{"compound": "low-density amorphous InGaZnO4 (4.75 g/cm³)", "system": "Zn atom (bonded to 3 O; 2.39 Å from the defect) at interstitial H (charge +1; as a hydroxyl; nearest metals Ga at 2.2 Å, Zn at 2.3 Å, Zn at 2.4 Å, In at 3.1 Å and Ga at 3.1 Å)", "method": "HSE06 on r2SCAN geometries", "remark": "such values missed their lab check; a learned potential made the glass; includes a lasting rearrangement of the glass", "C_Q (e²qQ/h) of ⁶⁷Zn [MHz]": 40.9}